Computed values

1. α-cristobalite SiO2(101) with OSi(CH3)3 and OH surface densities of 2.4 and 2.4 nm⁻², respectively, band of the rock of CH3 bonded to Si (mixed with the antisymmetric Si-C stretch of CH3 bonded to Si; motion of the slab's own bonds; the 2nd highest in wavenumber of 3 such; 5 modes per cell) at the reacting site after the step O-H* + HfCl4 → O-HfCl3* + HCl, slab model with a cell area of 1.6 nm²: PBEsol (remark: not checked against measurements; one of several forms of this termination; the product may have lower forms; less sure, as it couples to atoms that were held; rough, from few k-points) total in-plane IR intensity per cell (both components added) 610 km/mol